Simulation summary

According to HSE06, CaO2 (#33) (under biaxial strain of -2% in the (001) plane) has a calculated band gap of 5.8 eV. When unstrained AlN (wurtzite, P63mc) is measured, the band gap is 6.2 eV (298 K). According to DD-r2SCANH, AlN (-1% [0001] uniaxial strain) has a calculated band gap of 6.5 eV.